Calculations on the gas-phase dissociative ionization e⁻ + BiMe2 → BiMe⁺ + CH3 + 2 e⁻ with PBE0-D3(BJ)//ωB97X-D3(BJ) (remark: not checked against measurements) yield a thermochemical threshold Eth(0 K) of 9.27 eV.

Calculations on CF₃COOH on amorphous SiO₂ bearing 2.1 nm⁻² –OSi(CH3)3 and 2.1 nm⁻² OH (adsorbed as the whole molecule, 0.69 per square nanometre) with ωB97M-V//r2SCAN+rVV10 (remark: not checked against measurements; one small patch, and a learned potential made the glass; the surface is metastable, as it has a lower form; at best metastable, as a reacted form is lower in r2SCAN+rVV10) yield an adsorption energy, negative when adsorption is favourable of -0.80 eV.

With transition-state theory on rev-vdW-DF2//r2SCAN+rVV10, we obtain for the reaction RuCp2 → Ru(C5H5)* + C5H5* (RuCp2 = bis(cyclopentadienyl)ruthenium) on Pt (111), bare (supercell area 1.07 nm², p_gas = 10 Pa) (remark: this method missed its lab check on sticking probabilities; a higher saddle may lie on the way; crowded by its periodic images; its electronic state is in doubt; the adsorbed molecule has a nearly broken bond) a log10 of the net rate per site in s⁻¹ at 150 °C, ignoring competing reactions of 4.2, a log10 of the net rate per site in s⁻¹ at 250 °C, ignoring competing reactions of 4.0, a log10 of the net rate per site in s⁻¹ at 350 °C, ignoring competing reactions of 3.5 and a log10 of the net rate per site in s⁻¹ at 450 °C, ignoring competing reactions of 1.8.

Calculations on a substitutional Au impurity at the In site in c-diindium trioxide (charge state +2, at the In site with 6 O neighbors at 2.18 Å) with r²SCAN (remark: such values missed their lab check) yield an initial-state O 1s core-level shift (CLS) in binding energy vs. pristine bulk, mean over 6 atoms 2.0 Å from the defect centre of 1.78 eV.

Calculations on the surface reaction C₂H₄(ads) → CH₂CH(ads) + H(ads) on C49-TiSi₂(021) with Si termination (lattice parameters a < c < b) with RPBE//rev-vdW-DF2 yield an ETS − EIS, with the adsorbed reactant as initial state of 1.05 eV and a TS energy vs. gas-phase reactant of 0.53 eV.

With GGA-PBEsol, we obtain for Asᵢ migration in rocksalt magnesium monoxide (path: the lowest for long-range travel, charge +3) (remark: not checked against measurements) a migration energy ΔEm of 1.67 eV, a migration volume (positive if pressure raises the barrier) of 4.2 Å³, a dE_m/dε for in-plane biaxial strain, (001) plane (ε > 0 in tension, min. over orientations) of -258 meV/%, a dE_m/dε for in-plane biaxial strain, (001) plane (ε > 0 in tension, max. over orientations) of 44 meV/%, a minimum strain derivative of the migration barrier over orientations, uniaxial stress along [110] (tensile strain positive) of -151 meV/% and a max. dE_m/dε over orientations (uniaxial stress ∥ [110], tensile ε > 0) of 21 meV/%.

Calculations on hydrogen interstitial close to the amorphous SiO₂/amorphous InGaZnO₄ interface (amorphous InGaZnO₄ layer, 4.0 Å away from interface 2, bonded to 1 oxygen when the charge is +1 and to 1 gallium when it is -1) with HSE06 (remark: one site in one model; a metastable level; this method missed its lab check; includes rebonding) yield a vertical charge transition level above the VBM of amorphous InGaZnO₄ (charge 0 → -1) of 3.61 eV, an E_rel (q: 0 → -1, after the vertical transition) of 2.03 eV and a mass-weighted structural difference between the equilibrium geometries in charge states 0 and -1 of 9.1 amu^½ Å.

With rev-vdW-DF2, we obtain for CH₃F adspecies on the Si termination of NbSi₂(10-12) a shortest adsorbate-to-substrate F–Nb bond distance of 2.66 Å, an intramolecular C–H bond length of the adsorbed species of 1.10 Å and an intramolecular C–F bond length of the adsorbed species of 1.42 Å.